Calculated properties

compound, case, theory, remark, result
bare Si(001)-2×1, "band of the twist of SiH2 bonded to C and Ge (mixed with the rock of CH3 bonded to Si; one mode per cell) at the reacting site after the step SiH3CH3(g) → SiH2CH3* + H* (at the two atoms of one dimer (bare Si and bare Ge)), 2.4 nm² supercell", PBEsol, "not checked against measurements; the product may have lower forms; rough, from few k-points", in-plane infrared intensity Ix + Iy per cell 60 km/mol
SiCl₃ adsorbed on C49 TiSi₂(021) with Si termination (a < c < b setting), -, rev-vdW-DF2, -, "q_ads (Bader) -0.31 e; adsorbate-induced work function change, one adsorbate per 1.36 nm² 0.11 eV; highest harmonic vibrational frequency of the adsorbate 532 cm-1"
CO₂ dissociation to CO + O on Ru(0001) with 5.9 preadsorbed CO per nm², 1.02 nm² surface supercell, optB88-vdW//rev-vdW-DF2, the same calculation in rev-vdW-DF2 missed its lab check on clean surfaces' barriers, "barrier height from the adsorbed reactant to the transition state 0.23 eV; reverse barrier height, Eb,rev, from products at infinite separation on the surface 1.54 eV; change in apparent activation energy relative to the clean surface, both measured from the gas phase 0.13 eV"
"Ge(100)-p(2×2) + 7.8 H/nm², adsorbed on the bare buckled-dimer surface", "removal of one surface atom as GeH4(g), surface unit cell of 1.28 nm²", rev-vdW-DF2//r2SCAN+rVV10, "not checked against measurements; a rebuilt layer, which a real surface needn't reach; an upper bound", "energy cost of removal at the easiest site found, with any ligands abstracted from the surface 2.89 eV"
a-InGaZnO (In:Ga:Zn = 1:4:1), "O atom (bonded to 2 Ga and 1 Zn at 1.79 to 1.95 Å), quenched, defect-free, sample ID 2", HSE06 on r2SCAN geometries, such values missed their lab check; a learned potential made the glass, nuclear quadrupole coupling constant C_Q of ¹⁷O 4.88 MHz
gaseous HfPhCl3⁺, "doublet, cation of: trichloro(phenyl)hafnium", ωB97X-D3(BJ), -, Hirshfeld partial charge on hafnium 0.72 e; Hirshfeld charge on the phenyl ligand 0.58 e; Hirshfeld charge on each Cl atom -0.10 e; Hirshfeld spin on Hf 0.08; Hirshfeld spin population on the phenyl ligand 0.90; unpaired spin population on each chlorine from Hirshfeld analysis 0.00
SiH₃CH₂CHCH₂(ads) → SiH₂CH₂CHCH₂(ads) + H(ads) on Si-terminated IrSi(011) (axes b < a < c), -, RPBE//rev-vdW-DF2, not checked against measurements; a pose with a barely broken bond is lower, reaction energy at infinite separation of the adsorbed species -1.20 eV
the gas-phase dissociation MoOCl(OMe) → MoO(OMe) + Cl, -, r2SCAN-D4//ωB97X-D3(BJ), not checked against measurements, 0 K bond dissociation energy 4.36 eV
wurtzite ZnO doped with 66.7% Mg on the cation sites, "(0001) film, -3% biaxial strain, one Mg₃₂Zn₁₆O₄₈ SQS", PBEsol, not checked against measurements, "ε11^S (static, ⊥ c) 6.45; static relative permittivity εr along c at constant strain 7.16"
"hydroxylated hexagonal La2O3(0001), with 10.0 OH per nm²", "etch step *La + *OH + HBr(g) → *La-Br + H2O(g) (HBr turning OH into H2O), surface unit cell of 1.20 nm²", ωB97M-V//r2SCAN+rVV10, "not checked against measurements; a better way to the gas may need less; a higher saddle may lie on the way; a lower path may exist; the saddle covers only a later part of the step; the saddle may be that of another motion; the surface has many forms, and lower ones may exist; the surface is metastable, as it has a lower form", overall barrier including desorption (largest rise from any state to a later one) 0.86 eV
α-cristobalite SiO2(101) with 4.9 single silanols per nm², "reaction O-HfBr3* + NH3 → O-HfBr2(NH2)* + HBr (co-reactant's ligand exchange; following O-H* + HfBr4 → O-HfBr3* + HBr; the grafted Hf is bonded to one O and one OH of the surface), 1.63 nm² cell", transition-state theory on ωB97M-V//r2SCAN+rVV10, r2SCAN+rVV10 missed its lab check on barriers; the products lie above the transition state, log10 of the reaction rate per free site in s⁻¹ from the gas at 1 Torr and 300 °C -4.8; log10 of the reaction rate per free site in s⁻¹ from the gas at 1 Torr and 400 °C -3.9; log10 of the rate coefficient in s⁻¹ for crossing the barrier out of the adsorbed state at 100 °C -12.5; log10 of the rate coefficient in s⁻¹ for crossing the barrier out of the adsorbed state at 200 °C -7.3; log10 of the rate coefficient in s⁻¹ for crossing the barrier out of the adsorbed state at 300 °C -3.8; log10 of the rate coefficient in s⁻¹ for crossing the barrier out of the adsorbed state at 400 °C -1.4
pristine anatase TiO₂(101), "surface Ti atom (bonded to 5 O, and to N of the adsorbate; 0.5 Å below the adsorbate-free surface's top heavy atom) beside the adsorbed product of the step Hf(NMe2)4 → Hf(NMe2)3* + NMe2*, coverage 0.86 × 10¹⁴ cm⁻²", r2SCAN on r2SCAN+rVV10 geometries, the product may have lower forms, Bader atomic charge q(Ti) in the electronic ground state 2.26 e
gaseous Ru(guan)2, "guan: N,N'-diisopropyl-2-dimethylamidoguanidinato", PBE0-D3(BJ), -, Ru-N bond length (central atom to ligand) 2.075 Å; intrinsic atomic orbital (IAO) charge of the central Ru atom 0.68 e; net Bader charge on the Ru center 0.96 e
reaction Mo(PhMe)2(g) + 7 HCHO(g) → Mo(s) + 7 C2H2(g) + 7 CO(g) + 8 H2(g), -, RPBE//rev-vdW-DF2, "this method missed its lab check, putting depositions too far uphill", ΔEel for the reaction 16.99 eV; reaction free energy at 200 °C with each gas at 1 bar 5.18 eV; reaction free energy at 300 °C with each gas at 1 bar 3.14 eV; reaction free energy at 400 °C with each gas at 1 bar 1.08 eV
SiN adsorbed on Si-terminated TaSi2(10-12), -, RPBE//rev-vdW-DF2, the same calculation in rev-vdW-DF2 missed its lab check, "ΔE_form with NH₃, SiH₄ and H₂ gases as the energy reference -0.39 eV"
pristine copper (111) substrate, "C atom (bonded to H and 2 C, and to Cu of the surface; one of 2 alike) of intact adsorbed benzaldehyde, coverage 1.14 × 10¹⁴ cm⁻²", r2SCAN ΔSCF on r2SCAN+rVV10 geometries, "its lab check passed, but had no case like this", C 1s XPS peak position on a Fermi-referenced binding-energy scale calibrated with one measured line 284.47 eV